Computed values

Within r2SCAN shifted to the HSE06 gap with spin–orbit coupling, Be1 Bi1 Cl6 Cs1 in #143 is found to have a refractive index at long wavelengths of 1.79, an electronic permittivity of 3.21, a refractive index at 589 nm of 1.84, a birefringence at long wavelengths of 0.072, a birefringence at 589 nm of 0.083 and a Abbe number of 24.
Within r2SCAN shifted to the HSE06 gap, MnV4S8 in P63/mmc is found to have a refractive index at long wavelengths of 4.00, an electronic permittivity of 16.0, a refractive index at 589 nm of 3.80, a birefringence at long wavelengths of 0.837, a birefringence at 589 nm of 0.677 and an onset of direct absorption at 1 per μm of 1.04 eV.